First-principles data

* USbSe (space group P4/nmm), (100) face, film thickness 4.1 Å: GGA-PBEsol density of states within about 0.2 eV of the Fermi level 2.220 states/eV per atom, spin polarisation near the Fermi level 90.92 %
* SrYCuS3 (strontium yttrium copper sulfide) (space group P2_1/m), (010) face, film thickness 3.9 Å: r²SCAN ionization energy 4.94 eV
* Co2Hf3Si4 (space group C2/m), (110) surface, 7.1 Å film: HSE density of states within about 0.2 eV of the Fermi level 0.428 states/eV per atom
* MgSc2Zn (space group P4mm), neutral N interstitial, 32-atom cell, from the pure elements: mBEEF (remark: doubtful: it includes the strain energy of another functional's geometry) formation energy -3.45 eV